DFT results

1. Ta5W [C2/m]: DFT-r2SCAN resistivity × MFP, worst axis 9.24 ×10⁻¹⁶ Ω m²
2. Ba3PdAg [Cmcm]: DFT-r2SCAN real part of the dielectric constant at a wavelength of 633 nm -2.8, absorptive part ε2 of the complex permittivity for 633 nm light 8.6
3. MgNbNi2 [Fm-3m]: DFT-r2SCAN avg. Bader vol. (Mg) 5.1 Å³, avg. Bader vol. (Nb) 15.4 Å³, avg. Bader vol. (Ni) 17.5 Å³
4. Mo2Rh5Pt2 [C2/m]: DFT-r2SCAN avg. Bader charge (Mo) 0.98 e, avg. Bader charge (Rh) -0.25 e, avg. Bader charge (Pt) -0.36 e
5. Ir2AuSi4 [R-3m]: DFT-r2SCAN imaginary part of the dielectric constant due to interband transitions at 3 eV 9.7, imaginary part of the dielectric constant due to interband transitions at 5 eV 8.2
6. YPdZn [C2/m]: DFT-r2SCAN real part of the dielectric constant at a wavelength of 633 nm -10, absorptive part ε2 of the complex permittivity for 633 nm light 12
7. Rb2AgICl4 [C2/c]: r²SCAN+rVV10 occupation n_3p per Cl atom 5.6, mean energy of the filled chlorine 3p states measured from the valence band edge -2.08 eV
8. Ca2Mg12Au7 [P-6]: DFT-r2SCAN (remark: metallic, and in good metals electrons carry most of the heat) B/G 3.30, longitudinal sound velocity vL 3.64 km s⁻¹, shear sound velocity 1.69 km s⁻¹, mean acoustic wave velocity 1.90 km s⁻¹, Debye characteristic temperature 205 K, minimum lattice thermal conductivity 0.51 W/m·K
9. Rh3PtIn4 [I4/mmm]: DFT-r2SCAN real part of the dielectric constant at a wavelength of 633 nm -0.63, absorptive part ε2 of the complex permittivity for 633 nm light 13
10. Y4RhSnGe4 [C2/m]: DFT-r2SCAN ħω_p 2.11 eV, vF,rms 3.17 ×10⁵ m/s, ρ·λ 37.5 ×10⁻¹⁶ Ω m², smallest principal plasma frequency 1.66 eV, maximum plasma frequency 2.45 eV, product of resistivity and electron mean free path along the most favourable axis 30.1 ×10⁻¹⁶ Ω m²
11. Sr6La4Zn3Ru2O20 [P1]: DFT-r2SCAN spacing between the uppermost valence band and the next one of like spin 0.23 eV
12. Mn3Al10 [P63/mmc]: DFT-r2SCAN Fermi-level density of states 0.33 per eV per atom
13. Ca2MgNi4P3 [P-4m2]: DFT-r2SCAN resistivity × MFP, worst axis 15.8 ×10⁻¹⁶ Ω m²
14. Ca3Pt4Al4 [I-43m]: DFT-r2SCAN ħω_p 3.76 eV, vF,rms 5.19 ×10⁵ m/s, ρ·λ 19.0 ×10⁻¹⁶ Ω m²
15. Fr3RbTe2 [P-4m2]: r²SCAN+rVV10 avg. Bader charge (Fr) 0.72 e, avg. Bader charge (Rb) 0.78 e, avg. Bader charge (Te) -1.47 e
16. Hf3Ag4 [I4/mmm]: DFT-r2SCAN avg. Bader charge (Hf) 1.07 e, avg. Bader charge (Ag) -0.77 e